Computed values

Q: What does PBEsol on HSE06 geometries give for the hydrogen interstitial in rutile (titanium(IV) oxide) (charge 0, spin 1/2, about C1 symmetry, nucleus: Ti with 6 O at 1.90 to 2.01 Å, 3.56 Å from the atom with the most spin) (remark: not checked against measurements)?
A: The ⁴⁷Ti QCC is -13.9 MHz.

Task: estimate the LAK on r2SCAN geometries result for an O atom (neighbours In at 2.06 Å (which has 5 O), In at 2.07 Å (4 O), In at 2.19 Å (6 O); 2.23 Å from the defect) at an O vacancy (charge +1; the missing O was bonded to 2 In and 1 Ga; nearest metals Ga at 1.7 Å, In at 2.1 Å, In at 2.4 Å, Ga at 3.4 Å and Zn at 3.5 Å) in amorphous In-Ga-Zn oxide (In:Ga:Zn = 3:1:2) (remark: not checked against measurements; a learned potential made the glass; this form is never the stable one in HSE06).
Answer: isotropic component of the ¹⁷O hyperfine tensor -45.6 MHz, smallest-magnitude principal value of the ¹⁷O hyperfine tensor -34.9 MHz, ¹⁷O hyperfine principal value (intermediate in magnitude) -35.3 MHz and ¹⁷O hyperfine coupling A_zz (largest-magnitude principal value) -66.7 MHz

Q: What does r2SCAN+rVV10//rev-vdW-DF2 give for the reaction cyclo[C(C(C)(CH3))CCC(C)CHCH]* → CH3C(C)C(CC)CHCHCC* on Ru(0001) (remark: the same calculation in rev-vdW-DF2 missed its lab check)?
A: The forward activation barrier from the adsorbed reactant is 0.86 eV.

Q: What does scalar-relativistic r2SCAN give for a pair of neutral B and Hf atoms in vacuum (lowest state identified, negative values mean the hafnium end is negative)?
A: The dipole at 0.45 Å internuclear separation is 0.85 D, the dipole at 0.5 Å internuclear separation is 0.98 D, the dipole at 0.6 Å internuclear separation is 1.56 D, the dipole at 0.7 Å internuclear separation is 2.31 D, the dipole at 0.8 Å internuclear separation is 3.01 D and the dipole at 0.9 Å internuclear separation is -0.15 D.

Task: estimate the r2SCAN result for a complex of added hydrogen and a trivalent silicon center (back-bonded to three C) near the interface in structural model 3 of SiO2-covered polar-face 4H-SiC (0.7 Å inside 4H-SiC from interface 1, SiO2/4H-SiC on the (0001) Si face) (remark: one site in one model; shallow levels aren't counted; a lower structure may be missing).
Answer: stable charge state across the 4H-SiC band gap 0.00 e

Task: estimate the PBEsol ΔSCF on r2SCAN+rVV10 geometries result for a surface Rh atom (bonded to 9 Rh, and to C of the adsorbate; 0.1 Å above the adsorbate-free surface's top heavy atom) beside reacted MgCp2 (split into C5H5Mg (on Rh) and C5H5 (on Rh)) on Rh(111) (clean surface) (adsorbate coverage of 1.01 per nm²) (remark: its lab check passed, but had no case like this; other products may be lower).
Answer: BE(Rh 3d5/2) relative to the Fermi edge with single-line experimental calibration 307.00 eV and ΔE_B(Rh 3d5/2) relative to the substrate line -0.22 eV

Q: What does HISS give for amorphous indium zinc oxide (1:1 In:Zn) with one O replaced by F (E_F = E_C, with ½F2 and ½O2 as reference states) (remark: a learned potential made the glass; not checked against measurements; the sites that gave a value needn't be typical; some sites trap no further electrons; some of its traps are shallow in r2SCAN, and may ionise in a larger cell)?
A: The standard deviation of the site-dependent formation energy for the charge state q = -1 is 1.17 eV.

Task: estimate the BEEF-vdW on rescaled rev-vdW-DF2 geometries result for substitutional Mg at the Ni site 4.2 Å below the Al/Ni-terminated NiAl(110) surface (remark: the same calculation in rev-vdW-DF2 missed its lab check on pure metals).
Answer: substitution energy ΔE_sub (Mg source: solid Mg, Ni sink: bulk ferromagnetic Ni) 2.08 eV

Task: estimate the r2SCAN+rVV10 result for the reaction H* + H* → H2(g) (recombinative desorption) at two top atoms that surface each other across a trough (Al-H and N-H) on otherwise clean AlN(10-10) (1.23 nm² cell).
Answer: TS distance between the two H atoms that become bonded 0.84 Å, transition-state interatomic distance of the Al–H bond broken in the reaction 1.90 Å, transition-state interatomic distance of the N–H bond broken in the reaction 1.73 Å and lower bound on the magnitude of the imaginary frequency at the transition state 301 1/cm

Task: estimate the LAK on r2SCAN geometries result for an O atom (bonded to 1 In and 2 Ga; 2.69 Å from the defect) at an O vacancy holding one H (charge -1; as H on metal; the missing O was bonded to 1 In and 2 Ga; nearest metals Ga at 1.5 Å, In at 1.6 Å, Ga at 2.3 Å, Ga at 3.3 Å and Zn at 3.6 Å) in non-crystalline In–Ga–Zn oxide with [In]:[Ga]:[Zn] = 1:4:1 (remark: such values missed their lab check; a learned potential made the glass; metals trap two of the electrons, and in HSE06 such forms are almost never as stable as charge +1).
Answer: C_Q(¹⁷O) 4.06 MHz

Task: estimate the RPBE result for the Σ5 (310)[001] symmetric tilt grain boundary in bcc Mo (pulled along its normal at 0 K with the lateral lattice held, 52-site bicrystal 5.2 Å across at its narrowest with boundaries 13 Å apart, 450 eV cutoff) (remark: not checked against measurements; usually a few % past an instability).
Answer: theoretical strength σ_th (maximum normal stress in tension) 26.5 GPa

Task: estimate the r2SCAN+rVV10 result for Ruddlesden-Popper Sr5Ti4O13 ((001) film at -0.5% biaxial strain, space group Ccce) (remark: not checked against measurements).
Answer: O weight at the valence band maximum (VBM) 0.98 and fractional contribution of titanium to the conduction band edge 0.95